First-principles data

r2SCAN+rVV10 predicts that a (110)-oriented surface of V-Mo compound VMo (Pm-3m, #221) (8.6 Å thick film) has a density of states within about 0.2 eV of the Fermi level of 0.886 states/eV per atom.